Simulation summary

formula	symmetry	functional	remark	lowest optical phonon frequency at Γ (imaginary shown as negative) [cm-1]
Hg₃Ag	Cmmm, #65	LDA	doubtful: it relaxed to a cell whose proportions differ from the given one's by over 8%	58.49
CuSnCl₆	R-3, #148	SevenNet-l3i5 (machine-learned potential)	-	79.78
FeIrRhGe	F-43m, #216	HSE06	doubtful: the cells may be in different spin or electronic states, so their differences needn't come from the stated change	-194.7
HfPdNiCu	Pmmm, #47	PBEsol	-	81.83